Calculated properties

ALD surface step CH3OH* + Cl* → CH3O* + HCl* on Mo(110) with 8.9 nm⁻² of preadsorbed Cl, 1.12 nm² surface supercell by rev-vdW-DF2 (remark: this method missed its lab check on clean surfaces' barriers; the saddle has no imaginary mode on a rigid slab) -> activation barrier from the separately adsorbed reactants 0.67 eV
the reaction cyclo[CCH(O)CH2CH2CCHCHCH2]* + O* → cyclo[CCH(O)CH2CH2CCHCHCH]* + OH* on Rh(100) by rev-vdW-DF2 (remark: this method missed its lab check) -> activation barrier from the separately adsorbed reactants 1.09 eV